DFT results

orthorhombic Lu-Pd compound Lu₃Pd₅ (Cmcm) / r2SCAN / Lu 5d PDOS per atom integrated over occupied states 1.9 / occupied Lu 5d band centre relative to E_F -3.02 eV / Lu 4f PDOS per atom integrated over occupied states 14 / occupied Lu 4f band centre relative to E_F -5.07 eV / Pd 4d PDOS per atom integrated over occupied states 9.3 / occupied Pd 4d band centre relative to E_F -3.43 eV
orthorhombic MoMnP (molybdenum manganese phosphide) (Pnma) / r2SCAN / Mo 4d PDOS per atom integrated over occupied states 5.5 / occupied Mo 4d band centre relative to E_F -3.11 eV / Mn 3d PDOS per atom integrated over occupied states 5.8 / occupied Mn 3d band centre relative to E_F -2.58 eV / P 3p PDOS per atom integrated over occupied states 3.6 / occupied P 3p band centre relative to E_F -5.66 eV